We ran hybrid DFT (HSE06) on the (010) surface of Ba3Al10GeO20 (C2/m) (ending in 2 O over 2 Al, from the bulk band edges) and found that its electron affinity is 1.87 eV.
We ran hybrid DFT (HSE06) on the (110) surface of CaGa2O4 (Pna21) (ending in half a plane of O over 2 O and Ga, from the bulk band edges) and found that its electron affinity is 2.91 eV.
When the (10-11) face of barium tetragermanate (BaGe4O9) (P321, No. 150) (terminated by a half layer of O over Ge, from the bulk band edges) is calculated with DFT (r2SCAN), the electron affinity is 3.96 eV.
When the (010) face of Sr2SnS5 (P21212, No. 18) (terminated by S over SrS, from the bulk band edges) is calculated with hybrid DFT (HSE06), the electron affinity is 4.00 eV.
We ran hybrid DFT (HSE06) on the (001) face of tetragonal trirutile CrTa2O6 (terminated by a half layer of CrO2 over TaO2, from the bulk band edges) and found that its electron affinity is 3.96 eV.
When the (100) face of LiGaSi2O6 (C2/c, No. 15) (terminated by O over O and Si, from the bulk band edges) is calculated with DFT (r2SCAN), the electron affinity is 3.88 eV.
When the (001) surface of LiSrP3O9 (P-1) (ending in O over P, O, O and 2 O, from the bulk band edges) is calculated with DFT (r2SCAN), the electron affinity is 3.53 eV.
When the (100) face of BiRhO3 (Pnma, No. 62) (terminated by 2 O over Bi, from the bulk band edges) is calculated with DFT (r2SCAN), the electron affinity is 4.46 eV.
We ran hybrid DFT (HSE06) on the (001) face of SmMg2H7 (P41212, No. 92) (terminated by H over a half layer of H, Mg and SmH3, from the bulk band edges) (remark: 4f levels left out) and found that its electron affinity is 3.07 eV.
We ran hybrid DFT (HSE06) on the (331) face of cesium hexachlorogermanate (Cs2GeCl6) (Fm-3m, No. 225) (terminated by 2 Cl over CsCl, from the bulk band edges) and found that its electron affinity is 4.42 eV.
We ran hybrid DFT (HSE06) on the (001) surface of Sb2S3 (P-1) (ending in S over S and Sb, from the bulk band edges) and found that its electron affinity is 3.49 eV.
We ran hybrid DFT (HSE06) on the (001) face of Li4UO5 (I4/m, No. 87) (terminated by Li4UO5 over Li4UO5, from the bulk band edges) and found that its electron affinity is 1.76 eV.
We ran hybrid DFT (HSE06) on the (110) surface of Ag2CdGeTeSe3 (Cm) (ending in half a plane of Cd over Te, from the bulk band edges) and found that its electron affinity is 4.65 eV.
We ran DFT (r2SCAN) on the (010) surface of ScRhO3 (P21/c) (ending in half a plane of O over O and 2 Rh, from the bulk band edges) and found that its electron affinity is 3.94 eV.
When the (11-20) face of La3NiAlS7 (P63, No. 173) (terminated by La over La, from the bulk band edges) is calculated with DFT (r2SCAN), the electron affinity is 2.53 eV.
We ran hybrid DFT (HSE06) on the (011) surface of RbGd2CuSe4 (Cmcm) (ending in Se over Rb and Gd, from the bulk band edges) and found that its electron affinity is 2.75 eV.
When the (001) face of Li3Sr2NbN4 (Pnnm, No. 58) (terminated by Li2SrN2 over Li2Sr2Nb2N4, from the bulk band edges) is calculated with hybrid DFT (HSE06), the electron affinity is 0.25 eV.
We ran hybrid DFT (HSE06) on the (110) surface of MnSc2S4 (Fd-3m) (ending in half a plane of S over half a plane of Sc, half a plane of S and MnScS2, from the bulk band edges) and found that its electron affinity is 4.29 eV.
When the (010) surface of open-framework Si (Si24) (Cmcm) (ending in Si over Si and Si, from the bulk band edges) is calculated with hybrid DFT (HSE06), the electron affinity is 4.07 eV. Measurements on Si (diamond, Fd-3m) find an electron affinity of 4.01 eV (300 K).
When the (101) face of Ge2SeS (P21/m, No. 11) (terminated by Ge over Ge, from the bulk band edges) is calculated with r²SCAN+rVV10, the electron affinity is 3.84 eV.
We ran hybrid DFT (HSE06) on the (210) face of LiCaSb (Pnma, No. 62) (terminated by Sb over Ca, from the bulk band edges) and found that its electron affinity is 2.89 eV.
When the (001) face of gamma-tellurium dioxide (terminated by O over Te, from the bulk band edges) is calculated with DFT (r2SCAN), the electron affinity is 2.21 eV.
When the (101) face of chernovite (yttrium arsenate) (terminated by Y over 2 O, from the bulk band edges) is calculated with hybrid DFT (HSE06), the electron affinity is 0.76 eV.
We ran hybrid DFT (HSE06) on the (111) surface of BaCaGaF7 (P2/c) (ending in 4 F over 3 F, from the bulk band edges) and found that its electron affinity is 1.35 eV.
When the (21-31) face of dilithium molybdate (Li2MoO4) (R-3, No. 148) (terminated by Li over Li and O, from the bulk band edges) is calculated with DFT (r2SCAN), the electron affinity is 2.58 eV.
We ran hybrid DFT (HSE06) on the (01-12) face of Ga3AlO6 (R-3, No. 148) (terminated by 2 O over GaAl, 2 O and 2 Ga, from the bulk band edges) and found that its electron affinity is 3.87 eV.
When the (100) face of Cs6GaSb3 (P21/m, No. 11) (terminated by Cs over Cs and Cs, from the bulk band edges) is calculated with r²SCAN+rVV10, the electron affinity is 1.13 eV.
When the (100) surface of Ca2NbMoO6 (C2/m) (ending in 2 O over NbMo, from the bulk band edges) is calculated with hybrid DFT (HSE06), the electron affinity is 2.52 eV.
We ran DFT (r2SCAN) on the (110) face of Sr3Ta2O8 (C2/c, No. 15) (terminated by SrO2 over O, from the bulk band edges) and found that its electron affinity is 0.42 eV.
When the (20-1) face of C14H10HgN6S2 (C2/c, No. 15) (terminated by CNS (out of CHNS) over H (out of CH2), H (out of CH), a half layer of C, a half layer of C, Hg, HN, a half layer of C, a half layer of C, CHNS, C (out of CH), CH (out of CH2) and 2 N, from the bulk band edges) is calculated with r²SCAN+rVV10, the electron affinity is 4.42 eV.
When the (001) face of BaAg2Te2 (Pnma, No. 62) (terminated by BaTe over Ag, from the bulk band edges) is calculated with r²SCAN+rVV10, the electron affinity is 2.50 eV.
When the (001) face of SrSnO2 (Pmmn, No. 59) (terminated by Sn over 2 O, from the bulk band edges) is calculated with hybrid DFT (HSE06), the electron affinity is 3.96 eV.